Within r2SCAN ΔSCF on r2SCAN+rVV10 geometries, a surface Zn atom (bonded to 3 O, and to O of the adsorbate; 1.4 Å below the adsorbate-free surface's top heavy atom) beside the adsorbed product of the step O-InMe2* + H2O → O-InMe(OH)* + CH4 (earlier: InMe3 binds at O-H and loses Me as CH4) on (0001) face of wurtzite-structure ZnO after hydroxylation, carrying 5.6 OH bridges per nm² (adsorbed at a surface density of 0.92 × 10¹⁴ per cm²) (remark: its lab check passed, but had no case like this; the slab has an unscreened polarization field; the slab's own field lowers the top's lines by roughly 0.2 eV against the substrate's; the product may have lower forms) is found to have a Zn 2p3/2 core-level shift with respect to the substrate line of -0.06 eV and an initial-state part of BE(Zn 2p3/2) − BE(substrate Zn 2p3/2) of -0.22 eV. A surface Zn atom (bonded to 4 O; 1.6 Å below the adsorbate-free surface's top heavy atom) beside reacted Ta(NMe2)5 (split into C8H24N4Ta (on Ga and O) and C2H6N (on Ga)) on bare a-InGaZnO4 (adsorbed at a surface density of 0.86 × 10¹⁴ per cm²) was studied in r2SCAN ΔSCF on r2SCAN+rVV10 geometries (remark: its lab check passed, but had no case like this; one small patch, and a learned potential made the glass; other products may be lower), where its Zn 2p3/2 core-level shift with respect to the substrate line equals -0.12 eV, its initial-state part of BE(Zn 2p3/2) − BE(substrate Zn 2p3/2) equals -0.09 eV and its Zn 2p3/2 core-level shift from the substrate line (final-state part only) equals -0.03 eV. A Zn atom (in C2H5Zn; bonded to C, and to 3 O of the surface) of reacted ZnEt2 (split into C2H5Zn (on O) and C2H5 (on Al)) on amorphous Al2O3 with 7.2 OH per nm² (coverage 0.45 per nm²) was studied in r2SCAN ΔSCF on r2SCAN+rVV10 geometries (remark: not checked against measurements; one small patch, and a learned potential made the glass; the surface is metastable, as it has a lower form; other products may be lower), where its core-level Zn 2p3/2 binding-energy shift (relative to Zn bonded to 2 C in gaseous ZnEt2) equals -1.62 eV, its initial-state part of the Zn 2p3/2 shift (relative to Zn bonded to 2 C in gaseous ZnEt2) equals -1.11 eV and its final-state (screening) part of the Zn 2p3/2 shift (relative to Zn bonded to 2 C in gaseous ZnEt2) equals -0.51 eV. A Zn atom (in C2H5Zn; bonded to C, and to 3 W of the surface) of reacted ZnEt2 (split into C2H5Zn (on W) and C2H5 (on W)) on W(110) (clean surface) (adsorbed at a surface density of 0.88 × 10¹⁴ per cm²) was studied in r2SCAN ΔSCF on r2SCAN+rVV10 geometries (remark: not checked against measurements; other products may be lower), where its core-level Zn 2p3/2 binding-energy shift (relative to Zn bonded to 2 C in gaseous ZnEt2, after adding the adsorbate-free surface's work function) equals -2.55 eV, its initial-state part of the Zn 2p3/2 shift (relative to Zn bonded to 2 C in gaseous ZnEt2, after adding the adsorbate-free surface's work function) equals 0.82 eV and its final-state (screening) part of the Zn 2p3/2 shift (relative to Zn bonded to 2 C in gaseous ZnEt2, after adding the adsorbate-free surface's work function) equals -3.37 eV. Within r2SCAN ΔSCF on r2SCAN+rVV10 geometries, a Zn atom (in C2H5Zn; bonded to C, and to 2 Ru of the surface) of reacted ZnEt2 (split into C2H5Zn (on Ru) and C2H5 (on Ru)) on bare RuAl(110) (coverage 1.00 per nm²) (remark: not checked against measurements; other products may be lower) is found to have a core-level Zn 2p3/2 binding-energy shift (relative to Zn bonded to 2 C in gaseous ZnEt2, after adding the adsorbate-free surface's work function) of -2.84 eV, an initial-state part of the Zn 2p3/2 shift (relative to Zn bonded to 2 C in gaseous ZnEt2, after adding the adsorbate-free surface's work function) of 0.48 eV and a final-state (screening) part of the Zn 2p3/2 shift (relative to Zn bonded to 2 C in gaseous ZnEt2, after adding the adsorbate-free surface's work function) of -3.32 eV. A Zn atom (in CH3Zn; bonded to C, and to 2 Ni and Al of the surface) of reacted ZnMe2 (split into CH3Zn (on Al and Ni) and CH3 (on Al and Ni)) on clean (110)-oriented NiAl surface (adsorbed at a surface density of 1.08 × 10¹⁴ per cm²) was studied in PBEsol ΔSCF on r2SCAN+rVV10 geometries (remark: not checked against measurements; other products may be lower), where its core-level Zn 2p3/2 binding-energy shift (relative to Zn bonded to 2 C in gaseous ZnMe2, after adding the adsorbate-free surface's work function) equals -2.52 eV. A Zn atom (in C2H5Zn; bonded to C, and to 3 Mo of the surface) of reacted ZnEt2 (split into C2H5Zn (on Mo) and C2H5 (on Mo)) on p(2×1)-O/Mo(110) (0.5 ML, threefold hollow) (adsorbed at a surface density of 0.89 × 10¹⁴ per cm²) was studied in PBEsol ΔSCF on r2SCAN+rVV10 geometries (remark: not checked against measurements; other products may be lower), where its core-level Zn 2p3/2 binding-energy shift (relative to Zn bonded to 2 C in gaseous ZnEt2, after adding the adsorbate-free surface's work function) equals -1.85 eV. A Zn atom (in CH3Zn; bonded to C, and to 2 Si and 2 Ni of the surface) of reacted ZnMe2 (split into CH3Zn (on Ni and Si) and CH3 (on Si)) on clean NiSi(010) surface (indexed in Pnma with b as the shortest axis) (adsorbed at a surface density of 0.89 × 10¹⁴ per cm²) was studied in RPBE ΔSCF on r2SCAN+rVV10 geometries (remark: not checked against measurements; the thin slab distorts; the surface is metastable, as it has a lower form; other products may be lower), where its core-level Zn 2p3/2 binding-energy shift (relative to Zn bonded to 2 C in gaseous ZnMe2, after adding the adsorbate-free surface's work function) equals -2.76 eV. A Zn atom (in CH3Zn; bonded to C, and to 3 Ru of the surface) of reacted ZnMe2 (split into CH3Zn (on Ru) and CH3 (on Ru)) on Ru(0001) (clean surface) (adsorbed at a surface density of 0.99 × 10¹⁴ per cm²) was studied in r2SCAN ΔSCF on r2SCAN+rVV10 geometries (remark: not checked against measurements; other products may be lower), where its core-level Zn 2p3/2 binding-energy shift (relative to Zn bonded to 2 C in gaseous ZnMe2, after adding the adsorbate-free surface's work function) equals -2.79 eV, its initial-state part of the Zn 2p3/2 shift (relative to Zn bonded to 2 C in gaseous ZnMe2, after adding the adsorbate-free surface's work function) equals 0.49 eV and its final-state (screening) part of the Zn 2p3/2 shift (relative to Zn bonded to 2 C in gaseous ZnMe2, after adding the adsorbate-free surface's work function) equals -3.28 eV.